[DFT-r2SCAN] Ag3Au4 (I4/mmm): interband ε2 (0.5 eV) = 70, interband ε2 (0.75 eV) = 41, interband ε2 (1 eV) = 16, interband ε2 (1.25 eV) = 7.7, interband ε2 (1.5 eV) = 4.6, interband ε2 (2 eV) = 2.7